DFT results

Within r²SCAN on HSE06 geometries, the Ti-Zn pair (Ti_Ga–Zn_Ga) in monoclinic gallium oxide (charge +1, spin 1/2, on the Ga site with 4 O at a mean 1.84 Å and the Ga site with 6 O at a mean 2.00 Å, about C1 symmetry, nucleus: Zn with 4 O at 1.90 to 1.99 Å, part of the defect, 1.99 Å from the atom with the most spin) is found to have a quadrupole coupling eQVzz/h of ⁶⁷Zn of 20.2 MHz and a net spin on the atom (in its Voronoi cell) of 0.009 electrons.
Within PBEsol on HSE06 geometries, Li on Zn's site next to Na on Zn's site in wurtzite ZnO (P63mc) (charge -1, spin 1/2, about C1 symmetry, nucleus: Zn with 4 O at 1.94 to 2.01 Å, 2.01 Å from the atom with the most spin) is found to have a quadrupole coupling eQVzz/h of ⁶⁷Zn of 6.15 MHz and a net spin on the atom (in its Voronoi cell) of 0.017 electrons.
Vanadium substituting for Ga in monoclinic IGZO (P2/m, No. 10) (Ga and Zn ordered in rows, charge 0, spin 1, about Cs symmetry, nucleus: Zn with 4 O at 1.98 to 2.00 Å, 3.18 Å from the atom with the most spin, mean of 2 alike) was studied in DD-PBE0 on HSE06 geometries, where its quadrupole coupling eQVzz/h of ⁶⁷Zn equals -5.49 MHz and its net spin on the atom (in its Voronoi cell) equals 0.003 electrons.
Within PBEsol on HSE06 geometries, Zn substituting for Hf in HZO (Pc, No. 7) (polar orthorhombic phase, Hf and Zr in alternate (001) planes, charge -1, spin 1/2, about C1 symmetry, nucleus: Zn with 6 O at 2.09 to 2.26 Å, part of the defect, 2.09 Å from the atom with the most spin) (remark: this charge is never the stable one; the sign means little, as η is near 1) is found to have a quadrupole coupling eQVzz/h of ⁶⁷Zn of -9.17 MHz.
Within DD-PBE0 on HSE06 geometries, Zn substituting for Ti in anatase titanium dioxide (charge -1, spin 1/2, about C2v symmetry, nucleus: Zn with 6 O at 2.01 to 2.21 Å, part of the defect, 2.21 Å from the atom with the most spin) (remark: this charge is never the stable one) is found to have a quadrupole coupling eQVzz/h of ⁶⁷Zn of 11.9 MHz and a net spin on the atom (in its Voronoi cell) of 0.001 electrons.
The Zn-vacancy pair (Zn_Al–V_Al) in corundum (alumina) (charge -1, spin 3/2, about C1 symmetry, nucleus: Zn with 6 O at 1.93 to 2.18 Å, part of the defect, 4.69 Å from the atom with the most spin) was studied in DD-PBE0 on HSE06 geometries (remark: the ground state is unsure), where its quadrupole coupling eQVzz/h of ⁶⁷Zn equals 18.1 MHz and its net spin on the atom (in its Voronoi cell) equals 0.027 electrons.
The Al-Zn pair (Al_In–Zn_In) in bixbyite indium oxide (Ia-3, No. 206) (charge 0, spin 1/2, on the In site with 6 O at a mean 2.18 Å and the In site with 6 O at a mean 2.19 Å, about C1 symmetry, nucleus: Zn with 4 O at 2.01 to 2.14 Å, part of the defect, 2.65 Å from the atom with the most spin) was studied in PBEsol on HSE06 geometries (remark: a lower, rearranged state exists), where its quadrupole coupling eQVzz/h of ⁶⁷Zn equals -20.7 MHz and its net spin on the atom (in its Voronoi cell) equals 0.014 electrons.
The Ta-Zn pair (Ta_Sn–Zn_Sn) in rutile tin dioxide (P42/mnm, No. 136) (charge 0, spin 1/2, about Cs symmetry, nucleus: Zn with 5 O at 2.01 to 2.27 Å, part of the defect, 2.27 Å from the atom with the most spin) was studied in hybrid DFT (HSE06), where its quadrupole coupling eQVzz/h of ⁶⁷Zn equals 18.9 MHz, its field-gradient asymmetry η equals 0.50, its net spin on the atom (in its Voronoi cell) equals -0.004 electrons, its net s spin on the atom (in its PAW sphere) equals -0.001 electrons and its net p spin on the atom (in its PAW sphere) equals -0.002 electrons.
Within PBEsol on HSE06 geometries, Zn on Al's site next to Zn on Al's site in wurtzite AlN (P63mc) (charge -1, spin 1/2, about Cs symmetry, nucleus: Zn with 4 N at 1.99 to 2.04 Å, part of the defect, 2.03 Å from the atom with the most spin) is found to have a quadrupole coupling eQVzz/h of ⁶⁷Zn of 19.8 MHz and a net spin on the atom (in its Voronoi cell) of 0.048 electrons.
Zn substituting for Si in zincblende silicon carbide (3C polytype, charge 0, spin 1, about C3v symmetry, nucleus: Zn with 4 C at 1.96 to 2.09 Å, part of the defect, 2.08 Å from the atom with the most spin) was studied in hybrid DFT (HSE06), where its quadrupole coupling eQVzz/h of ⁶⁷Zn equals -43.9 MHz, its field-gradient asymmetry η equals 0.00, its net spin on the atom (in its Voronoi cell) equals 0.154 electrons, its net s spin on the atom (in its PAW sphere) equals -0.017 electrons, its net p spin on the atom (in its PAW sphere) equals 0.107 electrons and its net d spin on the atom (in its PAW sphere) equals 0.060 electrons.